DFT results

crystal	space group	system	functional	remark	result
NbO	Pm-3m	-	HSE06	-	density of states within about 0.2 eV of the Fermi level 0.232 states/eV per atom
AuInAg2	P4mm	-	r2SCAN+D3(BJ)-ATM	-	density of states within about 0.2 eV of the Fermi level 0.322 states/eV per atom
LiTiTe2	P-3m1	same cell size and shape as LiScTe2	r²SCAN	-	density of states within about 0.2 eV of the Fermi level 0.576 states/eV per atom; mean Fermi velocity 1.264 10⁵ m/s; spin polarisation near the Fermi level 99.99 %; largest spin moment on one atom 1.033 μB
Ta2InC	P6_3/mmc	-	HLE17	-	density of states within about 0.2 eV of the Fermi level 0.431 states/eV per atom
Ru2NiAl3	P4/mmm	-	WC	-	density of states within about 0.2 eV of the Fermi level 0.574 states/eV per atom
TaCo2B2	I4/mmm	under biaxial strain of -2.25% in the (110) plane, other dimensions fixed	PBEsol	-	density of states within about 0.2 eV of the Fermi level 0.549 states/eV per atom; energy relative to the unstrained cell 25.03 meV/atom; mean in-plane stress, positive in tension -20.11 GPa
TiTa2VC3	R3m	-	BEEF-vdW	-	density of states within about 0.2 eV of the Fermi level 0.653 states/eV per atom
Ti2VPt	P4/mmm	same cell size and shape as Hf2VPt	rev-vdW-DF2	-	density of states within about 0.2 eV of the Fermi level 1.200 states/eV per atom; mean Fermi velocity 2.953 10⁵ m/s
Cr2InB2	Cmmm	+1.5% uniaxial deformation along [010]	v2-sregTM	-	density of states within about 0.2 eV of the Fermi level 0.729 states/eV per atom
Y2Au2Ga	Cmmm	-	r²SCAN	-	density of states within about 0.2 eV of the Fermi level 0.522 states/eV per atom
LaNi2P2	I4/mmm	-	r²SCAN	-	density of states within about 0.2 eV of the Fermi level 0.390 states/eV per atom; Drude plasma energy (mean over directions) 4.053 eV; Drude plasma energy (in the basal plane) 3.882 eV; Drude plasma energy (along c) 4.375 eV; resistivity times mean free path, ρλ (mean over directions) 15.40 10⁻¹⁶ Ω m²; resistivity times mean free path, ρλ (in the basal plane) 17.05 10⁻¹⁶ Ω m²
LiO8	C2	under biaxial strain of -2.4% in the (001) plane, other dimensions fixed	HSE06	doubtful: the k-mesh, or the interpolation on it, may be too coarse	density of states within about 0.2 eV of the Fermi level 0.181 states/eV per atom
BaHfAs2	P6_3/mmc	-	MS-PBEl	-	density of states within about 0.2 eV of the Fermi level 0.171 states/eV per atom
Ba2AuSb	P4/mmm	-	AM05	-	density of states within about 0.2 eV of the Fermi level 0.336 states/eV per atom; mean Fermi velocity 5.020 10⁵ m/s
Cu2ZnPbO4	C2/m	same cell size and shape as Cu2ZnSnO4	r²SCAN	-	density of states within about 0.2 eV of the Fermi level 0.248 states/eV per atom
InCu2Sn4	R-3m	-	PBEsol	-	density of states within about 0.2 eV of the Fermi level 0.383 states/eV per atom
W3VCN	Imm2	(010)-plane biaxial strain: -1.5%	HSE12s	-	density of states within about 0.2 eV of the Fermi level 0.251 states/eV per atom; energy relative to the unstrained cell 14.11 meV/atom; mean in-plane stress, positive in tension -13.52 GPa
TaMn4Ru	F-43m	(111)-plane biaxial strain: +1%	r²SCAN	-	density of states within about 0.2 eV of the Fermi level 0.889 states/eV per atom; energy relative to the unstrained cell 3.862 meV/atom; mean in-plane stress, positive in tension 5.024 GPa
VMnIrNi	Pmmm	-	r2SCAN+rVV10	doubtful	density of states within about 0.2 eV of the Fermi level 0.787 states/eV per atom; mean Fermi velocity 3.247 10⁵ m/s; spin polarisation near the Fermi level -33.93 %; largest spin moment on one atom 3.355 μB
Ti6PdSn2	P-62m	-	BEEF-vdW	-	density of states within about 0.2 eV of the Fermi level 1.047 states/eV per atom
Sr2Li2CoO2S2	I4/mmm	ε = +1.5% along [001], all other strain components zero	PBEsol	-	density of states within about 0.2 eV of the Fermi level 0.285 states/eV per atom; spin polarisation near the Fermi level -69.27 %; largest spin moment on one atom 1.629 μB; energy relative to the unstrained cell 1.028 meV/atom; uniaxial stress, positive in tension 1.473 GPa
MgYRhCu	F-43m	-	HSE03	-	density of states within about 0.2 eV of the Fermi level 0.513 states/eV per atom; mean Fermi velocity 6.287 10⁵ m/s
NbRuMo4	Cmmm	-	optB88-vdW	-	density of states within about 0.2 eV of the Fermi level 0.910 states/eV per atom
Zr3C2	R-3m	-	rev-vdW-DF2	-	density of states within about 0.2 eV of the Fermi level 0.416 states/eV per atom